Simulation summary

According to r2SCAN, Ca2LaBiO6 [C2/m] has a mean Ca-site bond distance (CN = 5) of 2.413 angstrom.